θ-tantalum(III) nitride (P-6m2), vacancy-assisted diffusion of substitutional nickel on tantalum sites, path: the lowest for long-range travel within one plane by RPBE (remark: a rival form or path lies close; not checked against measurements) -> lowest principal value of the saddle's elastic dipole less the ground state's orientation average (positive if it expands the crystal) -7.5 eV, middle principal value of the saddle's elastic dipole less the ground state's orientation average (positive if it expands the crystal) 1.8 eV, highest principal value of the saddle's elastic dipole less the ground state's orientation average (positive if it expands the crystal) 13.8 eV
zircon-type ZrSiO4, nitrogen dopant on an oxygen site, total magnetic moment 0 μB for q = +1 and 1 μB for q = 0 by DD-r²SCAN (remark: one charge is never the lowest (negative U); the same atoms are lower as another defect; a lower electronic state was found; such values missed their lab check) -> relaxation energy (charge +1, from the geometry of charge 0) 2.24 eV, relaxation energy (charge 0, from the geometry of charge +1) 5.02 eV
amorphous In-Zn oxide (In:Zn = 1:2), O atom (bonded to 2 In and 1 Zn; 3.90 Å from the defect) at an O vacancy with one H 2.6 Å away (charge -1; as H on metal; the missing O was bonded to 2 In and 1 Zn; the metals nearest to the vacant site are Zn at 1.7 Å, In at 1.7 Å, In at 1.9 Å, In at 3.2 Å and Zn at 3.7 Å) by HSE06 on r²SCAN geometries (remark: such values missed their lab check; a learned potential made the glass; metals trap two of the electrons, and in HSE06 such forms are almost never as stable as charge +1) -> quadrupole coupling C_Q of ¹⁷O 3.19 MHz
adsorbed CH3CH(CH3)OH on Ru(0001) with preadsorbed CH2CHCHCH2 at 2.0 per nm², supercell area of 1.02 nm² by optB88-vdW//rev-vdW-DF2 (remark: the same calculation in rev-vdW-DF2 missed its lab check on clean surfaces) -> adsorption energy (negative if bound) -0.84 eV, change in adsorption energy from the clean surface (positive if weaker) 0.13 eV
amorphous Ga-Zn mixed oxide with a molar Ga-to-Zn ratio of 2:1, Ga atom (bonded to 4 O at 1.79 to 1.89 Å), defect-free, melt-quenched sample 6 by r2SCAN (remark: such values missed their lab check; a learned potential made the glass; the sign means little, as η is near 1) -> quadrupole coupling C_Q of ⁷¹Ga 14.5 MHz, field-gradient asymmetry η 1
shorted metal-ferroelectric-metal structure of Pca2_1 Hf0.5Zr0.5O2(001) with Ti-terminated TiN(111) as top and bottom electrodes, 8 cation planes thick, ordered alloy, rock-salt TiN strained to fit the film, abrupt single-domain model, polarization counted from cubic fluorite, with V in place of all the outermost cations and 1/2 O added for each outermost cation at its top interface, polarized toward the top interface, planes counted from the interface that the polarization points away from by r²SCAN+rVV10 (remark: not checked against measurements) -> density of states at the Fermi level in cation plane 7 0.039 per eV per cation, density of states at the Fermi level in cation plane 8 1.1 per eV per cation
Ge-N bond breaking at the oxidized surface of germanium nitride (modeled by the cluster GeF3-NHGe(OH)3) by an aqueous F⁻ etchant, extra explicit waters: 3, etchant: 1 M, mechanism: associative, path: alternative to the lowest found by ωB97M-V/C-PCM//B3LYP-D4 (remark: this method missed its lab check) -> Gibbs energy barrier at 25 °C (largest rise from the reactants or any minimum reached first) 46.8 kJ/mol
amorphous indium gallium zinc oxide with an atomic ratio of In:Ga:Zn = 2:3:1, O atom (bonded to 1 In and 2 Ga; 3.10 Å from the defect) at an O vacancy with one H 2.1 Å away (charge -1; as H on metal; the missing O was bonded to 1 In and 2 Ga; the metals nearest to the vacant site are Ga at 1.6 Å, Ga at 1.6 Å, In at 2.3 Å, Ga at 3.5 Å and Ga at 3.8 Å) by LAK on r²SCAN geometries (remark: such values missed their lab check; a learned potential made the glass; metals trap two of the electrons, and in HSE06 such forms are almost never as stable as charge +1) -> quadrupole coupling C_Q of ¹⁷O 5.40 MHz